crystal & case & method & Mo Hirshfeld charge (product) [e] \\
\hline
gas-phase addition MoO2(C5H7O2)2 + CH3OH → MoO(CH3O)(C5H7O2)2(OH) & acac: acetylacetonate & ωB97X-V & 0.98 \\